compound	symmetry	case	method	remark	maximum zone-center phonon frequency (no LO-TO splitting) [cm⁻¹]
NbN (niobium nitride)	I4₁md	-1.5% biaxial strain parallel to (001)	PET-OMAD-S (machine-learned potential)	without LO-TO splitting	577